At the hybrid DFT (HSE06) level, MnPd2PtNi4 (P4/mmm) shows a density of states within about 0.2 eV of the Fermi energy of 0.281 states/eV per atom, a spin polarisation in the vicinity of the Fermi level of -8.66 % and a largest local magnetic moment (spin contribution) of 4.142 μB.